Calculated properties

PBEsol predicts that indium-doped zinc blende GaN, 33.3 at.% on the cation sublattice (cell and ions relaxed to zero stress, single Ga<sub>32</sub>In<sub>16</sub>N<sub>48</sub> SQS cell) (remark: not checked against measurements) has a lattice constant a of 4.658 Å.

r2SCAN gives an O atom (bonded to 2 In and 2 Zn; 3.06 Å from the defect) at interstitial H (charge -1; as a hydroxyl; nearest metals Zn at 2.4 Å, Zn at 2.5 Å, In at 2.6 Å, In at 2.6 Å and In at 2.7 Å) in amorphous In-Ga-Zn oxide (In:Ga:Zn = 2:1:3) (remark: such values missed their lab check; a learned potential made the glass; metals trap two of the electrons, and in HSE06 such forms are almost never as stable as charge +1; includes a lasting rearrangement of the glass) a quadrupole coupling C_Q of ¹⁷O of -0.78 MHz and a field-gradient asymmetry η of 0.60.

r2SCAN gives an O atom (bonded to 1 In, 1 Ga and 1 Zn; 3.15 Å from the defect) at an O vacancy (charge 0; the missing O was bonded to 2 In and 2 Zn; nearest metals In at 1.4 Å, Zn at 2.0 Å, Zn at 2.0 Å, Zn at 3.3 Å and Ga at 3.3 Å) in a-InGaZnO<sub>4</sub> model prepared by cooling at 270 K/ps (remark: such values missed their lab check; a learned potential made the glass; the structure isn't a minimum in HSE06; includes a lasting rearrangement of the glass) a quadrupole coupling C_Q of ¹⁷O of 4.98 MHz and a field-gradient asymmetry η of 0.28.

PBEsol gives randomly placed interstitial O atoms in titanium silicide (TiSi<sub>2</sub>) [Cmcm, orthorhombic] (defect-to-lattice-site ratio 12.1:100) (remark: a cell changed shape, which a film might not allow) a shortest distance from O to the nearest O of 2.39 Å, a shortest distance from O to the nearest Ti of 1.94 Å, a shortest distance from O to the nearest Si of 1.66 Å, a shortest distance from Ti to the nearest Ti of 3.09 Å, a shortest distance from Ti to the nearest Si of 2.40 Å and a shortest distance from Si to the nearest Si of 2.37 Å.

harmonic transition-state theory on RPBE//rev-vdW-DF2 predicts that the reaction Al(N(CH3)2)3I* → Al(N(CH3)2)3* + I* on Al-terminated θ-CuAl2(001) has a log10 of the forward rate constant in s⁻¹ (200 °C) of 7.7, a log10 of the forward rate constant in s⁻¹ (300 °C) of 8.7, a log10 of the forward rate constant in s⁻¹ (400 °C) of 9.4 and a log10 of the backward rate constant in s⁻¹ (300 °C, per site at unit coverages) of 4.7.

r2SCAN gives Ag on Zn's site in wurtzite ZnO [P63mc] (charge -1, atom: O with 3 Zn at 1.91 to 1.92 Å and 1 Ag at 2.30 Å, 2.3 Å from the defect) a Bader charge of O (ground state) of -1.24 e and a change in the Bader charge of O (from the perfect crystal) of 0.03 e.

rev-vdW-DF2 predicts that HiPr-amd adsorbed on Si-terminated CoSi2(111) (HiPr-amd: N,N'-diisopropylacetamidine) has a zero-point energy change on adsorption of 0.07 eV, a net Bader charge on the adsorbate of -0.12 e, a work function change on adsorption (one adsorbate per 1.49 nm²) of -1.43 eV and a highest harmonic wavenumber of the adsorbate of 3165 cm-1.

r2SCAN gives an O atom (bonded to 3 In; 3.67 Å from the defect) at interstitial H (charge -1; as a hydroxyl; nearest metals Ga at 2.4 Å, Ga at 2.5 Å, In at 2.7 Å, In at 2.7 Å and Ga at 2.7 Å) in amorphous InGaO_x (In/Ga = 1/1) (remark: such values missed their lab check; a learned potential made the glass; metals trap two of the electrons, and in HSE06 such forms are almost never as stable as charge +1; includes a lasting rearrangement of the glass) a quadrupole coupling C_Q of ¹⁷O of 5.11 MHz and a field-gradient asymmetry η of 0.21.

rev-vdW-DF2 predicts that the reaction CH2C(C)C(CH3)CO* + O* → CHC(C)C(CH3)CO* + OH* on Ru(10-15) (remark: this method missed its lab check; the barrier may be far too high, as the path may not begin at the reactant's lowest pose) has an activation barrier from the separately adsorbed reactants of 2.38 eV.

binary-encounter-Bethe (BEB) theory on Hartree-Fock orbitals with an ωB97M-V threshold predicts that gaseous Ru(C6H6)(chd) (name: (benzene)(1,3-cyclohexadiene)ruthenium) (remark: not checked against measurements; Hartree-Fock's electronic state may differ from DFT's) has an electron-impact ionization rate coefficient (Maxwellian electrons, kT = 2 eV) of 1.9e-15 m³/s, an electron-impact ionization rate coefficient (Maxwellian electrons, kT = 3 eV) of 1.1e-14 m³/s, an electron-impact ionization rate coefficient (Maxwellian electrons, kT = 5 eV) of 5.4e-14 m³/s and an electron-impact ionization rate coefficient (Maxwellian electrons, kT = 10 eV) of 2.5e-13 m³/s.

rev-vdW-DF2 predicts that RhCl(PF₃)₂ adsorbed on the Rh (211) facet (remark: a bond is so stretched that an adsorbate may be little more than its pieces; some starts fell apart, so it may be short-lived) has a zero-point energy change on adsorption of -0.03 eV, a net Bader charge on the adsorbate of -0.46 e, a work function change on adsorption (one adsorbate per 1.78 nm²) of 0.33 eV and a highest harmonic wavenumber of the adsorbate of 831 cm-1.

DLPNO-CCSD(T)/CBS//B3LYP-D4 plus ωB97M-V/SMD solvation gives hydrolytic scission by liquid water of the phosphorus–oxygen bond in PO(OH)<sub>2</sub>-OPO(OH)<sub>2</sub> (a cluster representing phosphorus-doped silica glass) (+3 explicit H2O, pure H2O, direct, no adduct) (remark: this method missed its lab check) a Gibbs energy of the reactant complex relative to the separated reactants (25 °C) of -33.7 kJ/mol, a Gibbs energy of the transition state relative to the separated reactants (P-O forms, P-O breaks and 3 H transfers, 25 °C) of 73.9 kJ/mol and a Gibbs energy of the product complex relative to the separated reactants (25 °C) of -58.0 kJ/mol.

r2SCAN predicts that the Σ5 (310)[001] symmetric tilt grain boundary in fcc Cu (pulled along its normal at 0 K with the lateral lattice held, 40-site bicrystal 3.6 Å across at its narrowest with boundaries 12 Å apart) (remark: not checked against measurements) has a change in the ideal tensile strength from the perfect crystal's (that being pulled the same way in its smallest cell) of -27.0 %.

HSE06 on r2SCAN geometries predicts that an O atom (bonded to 1 In, 1 Ga and 2 Zn at 1.90 to 2.48 Å) in amorphous phase of In-Ga-Zn-O with 1:1:2 cation stoichiometry (defect-free, melt-quenched sample 5) (remark: such values missed their lab check; a learned potential made the glass) has a quadrupole coupling C_Q of ¹⁷O of 3.00 MHz.

r2SCAN predicts that an O atom (bonded to 3 Ga; 3.18 Å from the defect) at interstitial H (charge -1; as H on metal; nearest metals Ga at 1.6 Å, Ga at 2.5 Å, In at 2.7 Å, Ga at 2.9 Å and Ga at 3.4 Å) in amorphous phase of In-Ga-Zn-O with 1:4:1 cation stoichiometry (remark: not checked against measurements; a learned potential made the glass; usually not the lowest form at this charge; without the cell's charged background, about 0.2 eV higher per unit of positive charge; with the core hole its sign may differ) has an initial-state O 1s binding-energy shift (relative to its element's mean in the defect-free film) of -0.01 eV and an initial-state O 1s binding-energy shift (relative to the same atom without the defect) of -0.17 eV.

PBEsol ΔSCF on r2SCAN+rVV10 geometries gives a surface Mo atom (bonded to 10 Mo, and to O of the adsorbate; level with the adsorbate-free surface's top heavy atom; one of 3 alike) beside intact adsorbed OH on bare Mo(110) (coverage 0.89 per nm²) a core-level Mo 3d5/2 binding energy (from the Fermi level, calibrated to one measured line) of 227.82 eV and a core-level Mo 3d5/2 binding-energy shift (relative to the substrate's own line) of -0.07 eV.

ωB97X-D3(BJ) gives gaseous ZrCl4(NH3) (name: amminetetrachlorozirconium) a largest Cl-Zr-N angle of 180 degrees.

a collision-limit estimate on CCSD(T)//PBE0-D3(BJ) gives the gas-phase reaction Zr(nBu)(NMe2)3 → Zr(NMe2)3 + nBu (remark: not checked against measurements) a log10 of an upper bound on the high-pressure rate constant in s⁻¹ (200 °C) of -12.1, a log10 of an upper bound on the high-pressure rate constant in s⁻¹ (300 °C) of -6.5 and a log10 of an upper bound on the high-pressure rate constant in s⁻¹ (400 °C) of -2.5.

transition-state theory on optB88-vdW//r2SCAN+rVV10 gives Mo(CO)6 adsorbed on a full inhibitor layer of N,N-dimethylaniline (bound by PhNMe2 → C8H10N* + ½ H2; 2.0 per nm²) on clean (110) surface of tungsten (surface cell area 1.48 nm², p = 10 Pa) (remark: not checked against measurements; with estimated vibrations) a log10 of the equilibrium fractional coverage by the intact molecule, ignoring reactions (250 °C) of -9.3.

r2SCAN+rVV10 gives CO<sub>2</sub> adsorbed on bare Ti-terminated TiN(111) (molecularly adsorbed at 1.08 per nm²) (remark: the slab's magnetism is unchecked; the slab's magnetism is probably much exaggerated; at best metastable, as a reacted form is lower in r2SCAN+rVV10) a deformation energy of the surface of 0.22 eV, a deformation energy of the adsorbate of 5.16 eV, an interaction energy of the deformed adsorbate and surface of -8.72 eV, a nonlocal dispersion term of the adsorption energy of -0.25 eV, a zero-point energy change on adsorption of -0.03 eV and a highest harmonic wavenumber of the adsorbate of 1056 cm-1.

ωB97X-D3(BJ) predicts that gaseous PO(OH)2⁺ (singlet, cation of: dihydroxooxophosphorus) has a shortest P-O distance (center to ligand) of 1.431 Å, a longest P-O distance (center to ligand) of 1.522 Å, a smallest O-P-O angle of 104 degrees and a largest O-P-O angle of 128 degrees.

r2SCAN-D4/SMD//B3LYP-D4 with no outer waters predicts that the ligand exchange [Hg(H<sub>2</sub>O)<sub>6</sub>]²⁺ + C<sub>5</sub>H<sub>7</sub>O<sub>2</sub>⁻ ⇄ [Hg(C<sub>5</sub>H<sub>7</sub>O<sub>2</sub>)(H<sub>2</sub>O)]⁺ + 5 H<sub>2</sub>O in aqueous medium (ligand, in any protonation state: acetylacetonate) (remark: the same calculation in ωB97M-V/SMD missed its lab check; the method's mean absolute error on like measurements is 8.8 log units) has a log10 of the binding constant at 25 °C of 19.2.

rev-vdW-DF2 predicts that an ordered monolayer of the phosphonic acid C4H11O3P (R-PO(OH)2 → RPO3H* + ½ H2, R = butyl) on pristine (0001) facet of Co (coverage 4.76 molecules nm⁻², 1 per surface cell) (remark: not checked against measurements; uncertain by about 0.2 μB) has a change in the ferromagnetic slab's spin moment on coating of 0.0 μB per molecule.

RPBE predicts that a substitutional Ag impurity (Ag<sub>Ir</sub>) in fcc Ir (remark: the same calculation in PBEsol missed its lab check) has a relaxation volume of 2.7 Å³, a slope of the formation energy with tensile biaxial strain in the (111) plane of -83 meV/% and a slope of the formation energy with tensile strain under uniaxial stress along [100] of -25 meV/%.

transition-state theory on HSE06-D3(BJ)//r2SCAN+rVV10 gives the reaction O-H* + HfCp2Me2 → O-Hf(C5H5)Me2* + CpH (HfCp2Me2 = bis(cyclopentadienyl)dimethylhafnium) at a full inhibitor layer of acetylacetone (enol) (bound by Hacac + OH* → C5H7O2* + H2O; 3.3 per nm²), less one molecule per cell, on amorphous HfO<sub>2</sub> surface with an OH density of 6.7 nm⁻² (surface cell area 1.19 nm², p = 10 Pa) (remark: not checked against measurements; from a constrained structure, not a true saddle; one patch of a glass that a learned potential made; with estimated vibrations) a log10 of the rate constant of the reaction from the adsorbed state in s⁻¹ (250 °C) of -29.1.

DLPNO-CCSD(T)/CBS//B3LYP-D4 plus ωB97M-V/SMD solvation gives the cleavage of the Si–O bond by aqueous F⁻ in the Si(OH)F<sub>2</sub>-OSiH<sub>3</sub> cluster model of SiO<sub>2</sub> (1 M etchant, 2 more waters treated explicitly, associative channel) (remark: this method missed its lab check) a Gibbs energy of the reactant complex relative to the separated reactants (25 °C) of -6.0 kJ/mol, a Gibbs energy of the first transition state relative to the separated reactants (Si-F forms, 25 °C) of 5.0 kJ/mol, a Gibbs energy of the first intermediate relative to the separated reactants (adduct, 25 °C) of -28.8 kJ/mol, a Gibbs energy of the second intermediate relative to the separated reactants (adduct, 25 °C) of 8.5 kJ/mol, a Gibbs energy of the third transition state relative to the separated reactants (Si-O breaks and 2 H transfers, 25 °C) of 58.1 kJ/mol and a Gibbs energy of the product complex relative to the separated reactants (25 °C) of -24.8 kJ/mol.

LAK on r2SCAN geometries gives a Ga atom (bonded to 4 O; to 5 O without the defect; 3.61 Å from the defect) at interstitial H (charge -1; as H on metal; nearest metals Ga at 1.7 Å, Zn at 1.7 Å, Ga at 2.5 Å, Zn at 2.7 Å and Ga at 3.0 Å) in amorphous phase of In-Ga-Zn-O with 1:2:1 cation stoichiometry (remark: such values missed their lab check; a learned potential made the glass; usually not the lowest form at this charge; includes a lasting rearrangement of the glass) a quadrupole coupling C_Q of ⁷¹Ga of -15.2 MHz.

r2SCAN-D4//ωB97X-D3(BJ) gives the gas-phase ion-pair formation e⁻ + TaCl4(NHtBu) → TaCl4⁻ + NHtBu⁺ (rearranged) + e⁻ (remark: not checked against measurements; a ground state's spin is unsure) a thermochemical threshold energy at 0 K of 6.70 eV.

HSE06 gives an O vacancy with added H near the interface of SiO2 on the polar faces of GaN (0.7 Å into the amorphous SiO2 from interface 1, the Ga face, (0001), of GaN against SiO2) (remark: one site in one model; the passivant doesn't stay bonded at the defect; this method missed its lab check) a transition level above valence band of GaN (+3/+1) of 1.05 eV.

one-shot HSE06 on r2SCAN+rVV10 orbitals and geometries predicts that a freestanding (111)-oriented ZrO<sub>2</sub> thin film 5 cation layers thick, cut from the ferroelectric orthorhombic Pca2_1 phase (polar axis [001], (1×2) surface cell of 92 Å² with 1 × (OH⁻ adsorbed on the P+ surface, H⁺ on the P− surface)) (remark: not checked against measurements) has an energy of the crystal that it was cut from relative to the bulk monoclinic (P21/c) phase of 62.4 meV per cation.

binary-encounter-Bethe (BEB) theory on Hartree-Fock orbitals with an ωB97M-V threshold predicts that gaseous Mo(C2H4) (name: (ethylene)molybdenum) (remark: not checked against measurements; Hartree-Fock's electronic state may differ from DFT's) has a total electron-impact ionization cross section at 8 eV of 0.265 Å², a total electron-impact ionization cross section at 10 eV of 1.07 Å², a total electron-impact ionization cross section at 12 eV of 2.27 Å², a total electron-impact ionization cross section at 15 eV of 4.04 Å², a total electron-impact ionization cross section at 20 eV of 6.69 Å² and a total electron-impact ionization cross section at 30 eV of 9.91 Å².

rev-vdW-DF2 gives the H penetration TS at Al<sub>3</sub>Sc(111) (Al/Sc-terminated) (most weakly bound H adatom at a coverage of 10.3 atoms/nm² (9 per cell), the rest remaining adsorbed, between its most stable surface site and its most stable subsurface site within 2.15 Å of the surface) (remark: the saddle leads to a state with another adatom moved) a vibrational frequency of H in the fixed host (lower of two modes across the path) of 940 cm⁻¹ and a vibrational frequency of H in the fixed host (higher of two modes across the path) of 1506 cm⁻¹.